formula  case  functional  remark  result
gas-phase ligand exchange Ir(Me-amd)(CO)2 + Si2H6 → IrH(CO)2 + CH3NC(CH3)N(CH3)SiH2SiH3  Me-amd: N,N'-dimethylacetamidinate  r2SCAN-D4//ωB97X-D3(BJ)  not checked against measurements  transition-state enthalpy at 298 K (relative to the separated reactants, singlet path, step 2 of 2) 45.4 kJ/mol
vapor-phase conversion of ReF6 and AlH(CH3)2 into ReHF5 and Al(CH3)2F by exchange of ligands  -  ωB97M-V//ωB97X-D3(BJ)  not checked against measurements; strong spin-orbit coupling is left out  transition-state enthalpy at 298 K (relative to the separated reactants, doublet path, step 1 of 2) -7.8 kJ/mol
the gas-phase reaction Ru(EtCp)(dmpd) + SiH(NH2)3 → RuH(EtCp) + Si(NH2)3(CH(C(CH2)(CH3))2)  second reactant: a molecular model of a hydride on nitride; surface modeled: silicon nitride; dmpd: 2,4-dimethylpentadienyl  PW6B95-D3(BJ)//ωB97X-D3(BJ)  not checked against measurements; DFT didn't confirm the whole path; the saddle lies below the separated products; part of the path wasn't followed, so the barrier may be higher  transition-state enthalpy at 298 K (relative to the separated reactants, singlet path) 125.0 kJ/mol
gas-phase reaction Ru(C2H5)Cp(CO)2 + Si(OH)(OSiH3)3 → Ru(OSi(OSiH3)3)Cp(CO)2 + C2H6  second reactant: a molecular model of a lone silanol; surface modeled: silica  r2SCAN-D4//ωB97X-D3(BJ)  not checked against measurements; a lower saddle may exist  transition-state enthalpy at 298 K (relative to the separated reactants, singlet path, step 2 of 2) 125.8 kJ/mol
gas-phase ligand exchange Hf(N(CH3)2)3Cp + AlH3 → HfH(N(CH3)2)3 + AlH2Cp  -  PBE0-D3(BJ)//ωB97X-D3(BJ)  not checked against measurements  transition-state enthalpy at 298 K (relative to the separated reactants, singlet path, step 1 of 2) -23.3 kJ/mol
gas-phase ligand exchange Rh(C2H4)2(acac) + SiH3N(CH3)2 → Rh(N(CH3)2)(C2H4)2 + SiH3OC(CH3)(CHC(CH3)(O))  acac: acetylacetonate  PBE0-D3(BJ)//ωB97X-D3(BJ)  not checked against measurements  transition-state enthalpy at 298 K (relative to the separated reactants, singlet path, step 1 of 2) 58.1 kJ/mol
gas-phase silylation Ir(Me-amd)(CO)2 + Si2H6 → Ir(SiH3)(CO)2 + SiH3N(C(CH3)(NCH3))(CH3)  Me-amd: N,N'-dimethylacetamidinate  PBE0-D3(BJ)//ωB97X-D3(BJ)  not checked against measurements  transition-state enthalpy at 298 K (relative to the separated reactants, singlet path, step 2 of 2) 8.9 kJ/mol
vapor-phase conversion of AlH(CH3)2 and TiCl4 into AlH(CH3)Cl and Ti(CH3)Cl3 by exchange of ligands  -  r2SCAN-D4//ωB97X-D3(BJ)  not checked against measurements; DFT didn't confirm the whole path; the saddle lies below the separated products; a lower saddle may exist; part of the path wasn't followed, so the barrier may be higher  transition-state enthalpy at 298 K (relative to the separated reactants, singlet path) -8.0 kJ/mol
vapor-phase conversion of Mo(CH3)Cl4 and Al(CH3)3 into Mo(CH3)2Cl3 and Al(CH3)2Cl by exchange of ligands  -  ωB97M-V//ωB97X-D3(BJ)  not checked against measurements  transition-state enthalpy at 298 K (relative to the separated reactants, doublet path, step 2 of 2) -77.3 kJ/mol
vapor-phase conversion of Nb(CH3)3F2 and Al(CH3)3 into Nb(CH3)4F and Al(CH3)2F by exchange of ligands  -  ωB97M-V//ωB97X-D3(BJ)  not checked against measurements  transition-state enthalpy at 298 K (relative to the separated reactants, singlet path, step 2 of 2) 10.2 kJ/mol